[PET-MAD-S 1.6 (machine-learned potential)] MgHg₂Zn₂S₅ (I4̄m2): ΔEf = -0.82 eV/atom
[PBEsol] CrIr₂ (C2/m): ΔEf = -0.14 eV/atom
[HSE06] HfTi3C2N2 (I4/mmm): ΔEf = -1.41 eV/atom
[LAK] BaRu₂O₆ (P3̄1m): ΔEf = -1.71 eV/atom
[r2SCAN] LaYIrPd (F4̄3m): ΔEf = -0.81 eV/atom
[r2SCAN] Hf₂Ta₂CN₂ (Imm2): ΔEf = -1.16 eV/atom
[HSE06] InVO₄ (I4₁/amd): ΔEf = -2.09 eV/atom
[mBEEF] CoPdPt2Ni4Ge2Si2 (I4mm): ΔEf = -0.51 eV/atom
[r2SCAN+D3(BJ)-ATM] Zr6AgIn (Pm-3): ΔEf = -0.17 eV/atom
[r2SCAN+SOC] Ti3C2Sn MAX phase (P63/mmc): ΔEf = -0.94 eV/atom
[BEEF-vdW] In₃GaP₃Sb (Pm): ΔEf = -0.16 eV/atom
[PET-MAD-S 1.6 (machine-learned potential)] Sr₂Zn₄AlInSi₂ (C2): ΔEf = -0.36 eV/atom
[HSE06] CaNiCu₂ (R3m): ΔEf = -0.04 eV/atom
[vdW-DF3-opt1] Mg5Li (P-62m): ΔEf = -0.03 eV/atom
[optPBE-vdW] TaNiGa (I4mm): ΔEf = -0.26 eV/atom
[r2SCAN] CdScSe₂ (P4/mmm): ΔEf = -1.20 eV/atom
[SCAN+rVV10] InGaAsP (Cc): ΔEf = -0.35 eV/atom
[PET-OMat-S (machine-learned potential)] MgZn₃CdTe₅ (P1): ΔEf = -0.55 eV/atom
[PET-OMAD-S (machine-learned potential)] AlInSSe2 (Cc): ΔEf = -0.68 eV/atom
[r2SCAN+D3(BJ)] LaAl₂C₂ (P3̄m1): ΔEf = -0.40 eV/atom
[LDA] Hf₂WAg (P4/mmm): ΔEf = -0.08 eV/atom
[MS0] TiNb₂Cr (P4/mmm): ΔEf = 0.09 eV/atom
[r2SCAN-L] ZrV₂C₂ (R3̄m): ΔEf = -0.62 eV/atom
[TM] YIrAl (P-62m): ΔEf = -0.82 eV/atom